{"compound": "amorphous phase of InGaZnO₄ (3 K/ps quench)", "system": "Zn atom (neighbours O at 1.91, 2.06 and 2.18 Å; H at 1.66 Å; nearest metal Zn at 2.74 Å; 1.61 Å from the defect) at an O vacancy holding one H (charge +1; as H on metal; the missing O was bonded to 2 Ga and 2 Zn; nearest metals Zn at 1.6 Å, Zn at 2.2 Å, Ga at 2.3 Å, Ga at 2.6 Å and Ga at 3.5 Å)", "method": "r2SCAN ΔSCF", "remark": "not checked against measurements; a learned potential made the glass; without the cell's charged background, about 0.2 eV higher per unit of positive charge", "Zn 2p chemical shift in binding energy, referenced to the average of all Zn sites in the defect-free film [eV]": 0.61}